DFT results

## Ti2SiGe (Pmmm, no. 47), neutral titanium monovacancy (V_Ti) (site 2 of 2), (100) biaxial strain ε = -1.2% (indexed on the ordered crystal's axes), 32 atoms per cell
r²SCAN results
density of states within about 0.4 eV of the Fermi level: 0.609 states/eV per atom

## HfTaAlC (P-3m1, no. 164), indium substitutional on aluminum (In_Al), 1 out of 8
GGA-PBEsol results
remark: doubtful: it includes the strain energy of another functional's geometry
substitution energy: 0.23 eV